DFT results

1. hexagonal Na3Bi (P63/mmc): DFT-r2SCAN mean atomic volume 30.7 Å³/atom
2. CoF3 (Ccce): r²SCAN+U maximum on-site magnetic moment 3.10 μ_B, magnetic polarization J 0.00 T, FM stabilisation energy against the most favourable competing order -151 meV per magnetic atom; vs experiment: CoF3 (rhombohedral VF3 type, R-3c): ordered moment = 4.4 μB (for Co, neutron diffraction)